First-principles data

When Na3ICl2 (C2/c, monoclinic) is calculated with PBEsol, the average nearest-neighbor distance around Cl (CN = 6) is 2.889 Å and the average nearest-neighbor distance around I (CN = 6) is 3.083 Å.